formula & symmetry & functional & result \\
\hline
monoclinic ZrScSe3 & C2/m & r²SCAN & Sc 3d electron count per atom (filled states) 1.8; Zr 4d electron count per atom (filled states) 2.8; Se 4p electron count per atom (filled states) 4.6; occupied Se 4p band centre relative to EF -3.95 eV \\
Sc6SbTe2 & Pnma & r²SCAN & D(EF) 0.70 per eV per atom \\